* Mg₄HgAl₂Te₈ (space group I-4m2): r2SCAN+rVV10 magnetic moment 0.00 μ_B/atom
* TaVCr (space group P4₁22): DFT (PBEsol) magnetic moment 0.00 μ_B/atom
* ErTaIr₆ (space group P4/mmm): r2SCAN meta-GGA (remark: 4f moments left out) magnetic moment 0.00 μ_B/atom
* copper(I) tetracyanoborate (CuBC₄N₄) (space group P-43m): r2SCAN meta-GGA magnetic moment 0.00 μ_B/atom
* Mg₂Pd₂Si (space group C2/c): r2SCAN meta-GGA magnetic moment 0.00 μ_B/atom
* Y₅C₂Te₃ (space group P6₃/mmc): r2SCAN+rVV10 magnetic moment 0.00 μ_B/atom
* MgZr₃O (space group Pm-3m): r2SCAN meta-GGA magnetic moment 0.00 μ_B/atom
* Mn₄Fe₁₀AlB₄ (space group P-4m2): r2SCAN meta-GGA (remark: the magnetic order is undecided) magnetic moment 1.59 μ_B/atom
* Ta₁₂Ni₁₁B₁₀ (space group P-6m2): revTPSS magnetic moment 0.00 μ_B/atom
* MgV3O4 (space group I4/mmm): r2SCAN meta-GGA magnetic moment 0.00 μ_B/atom
* Ni₄Be₂Zn (space group I4mm): r2SCAN meta-GGA magnetic moment 0.02 μ_B/atom
* Ta₄NiP (space group I422): r2SCAN meta-GGA magnetic moment 0.00 μ_B/atom
* TiTaC (space group P-3m1): r2SCAN meta-GGA magnetic moment 0.00 μ_B/atom
* HfNi₂Si₂ (space group I4/mmm): DFT (PBEsol) magnetic moment 0.00 μ_B/atom
* W6RuC7 (space group P-6): r2SCAN meta-GGA magnetic moment 0.00 μ_B/atom
* SrAlGeN₃ (space group P2₁): r2SCAN meta-GGA magnetic moment 0.00 μ_B/atom